Computed values

crystal, case, method, remark, initial-state Zn 1s binding energy relative to the average for zinc in the defect-free film [eV]
"InGaZnO4 (amorphous, quench rate = 3 K/ps)", "Zn atom (neighbours O at 1.90, 1.90, 2.04 and 2.13 Å; nearest metal Ga at 2.91 Å), pristine structure from quench run 5", r²SCAN, not checked against measurements; a learned potential made the glass, 0.09